DFT results

r²SCAN gives TiMoC₂ [R3̄m] a net spin moment of 0.00 μ_B/atom. HSE06 predicts that CrBO3 [R-3c] has a net spin moment of 0.00 μ_B/atom. r²SCAN predicts that La16O23(O2) [P1] has a net spin moment of 0.00 μ_B/atom. r²SCAN+rVV10 gives NaGaSe₂ [I4̄m2] a net spin moment of 0.00 μ_B/atom. HSE06 gives Li₃Cu₃Zn₂Al₆SeS₁₃ [P2] a net spin moment of 0.00 μ_B/atom. r²SCAN+D4 gives V₂W₃O₁₄ [Pmmn] a net spin moment of 0.00 μ_B/atom. r²SCAN+U gives quadruple perovskite LaCu₃Fe₄O₁₂ a net spin moment of 0.00 μ_B/atom. r²SCAN gives Ga₃AlO₆ [R3̄] a net spin moment of 0.00 μ_B/atom.